Simulation summary

PBEsol run on Na3HCl2 (#164) finished: ε_s = 8
N12 run on Ca2CN2Cl2 (C2/m) finished: ε_s = 9